Computed values

r2SCAN with HSE06 band edges gives a native H interstitial in lithium hydride in Fm-3m (growth conditions most conducive to defect formation) a formation energy with Fermi level at valence band top (charge +1) of -0.20 eV and a formation energy with Fermi level at valence band top (charge -1) of 5.37 eV.